Computed values

GGA-PBE predicts that the (11-20) surface of CdSnSb2 (R3m) (9.4 Å film) has an ionization potential of 4.54 eV.

PW91 gives the (11-20) ordered Cd$_{0.5}$Hg$_{0.5}$S surface (No. 156) (8.3 Å thick) an ionization potential of 6.05 eV.

HSE06@PBE gives a sheet of MoSeTe (P63mc) (1 layer) (remark: doubtful) an ionization potential of 5.61 eV.

LAK gives the (010) MgCd$_{2}$SeTe$_{2}$ surface (No. 8) (6.7 Å thick) an ionization potential of 5.80 eV.

DFT-LDA predicts that a 2D sheet of zirconium tin sulfide (ZrSn$_{3}$S$_{8}$) (No. 12) (2L) has an ionization potential of 6.75 eV.

In the lab, PbTe (Fm-3m) shows an ionisation energy of 4.9 eV (photoemission threshold). r²SCAN gives the (001) B1 PbTe surface (9.6 Å thick) an ionization potential of 4.60 eV.

In the lab, BaO (Fm-3m) shows an ionisation energy of 5 eV (photoemission threshold). HSE06@PBE predicts that the (110) NaCl-type BaO surface (6.0 Å thick) has an ionization potential of 3.66 eV.

PBE+D3(BJ) predicts that a 2D sheet of ordered As$_{2}$S$_{1.5}$Se$_{1.5}$ (No. 8) (1L nanosheet) (remark: doubtful) has an ionization potential of 5.19 eV.

DFT-LDA gives a (0001) thin film of cadmium tin oxide (CdSnO$_{3}$) (roughly 15 angstroms thick, using the ordered phase's crystallographic axes, outermost cadmium atoms replaced by magnesium) an ionization potential of 6.40 eV.

GGA-PBEsol gives the (100) surface of Al2PAs (Pmn21) (9.9 Å film) an ionization potential of 5.53 eV.

When SnS2 (P-3m1) is measured, the ionisation energy is 6.44 eV (single crystal, 300 K, slight surface contamination, possible band bending, XPS). HSE06@PBE gives a sheet of 4H-SnS2 (P63mc) (5 layers) (remark: doubtful) an ionization potential of 7.14 eV.

GGA-PBE gives the (11-20) hexagonal antiperovskite Ba$_{3}$NSb surface (No. 194) (11.4 Å thick) an ionization potential of 2.26 eV.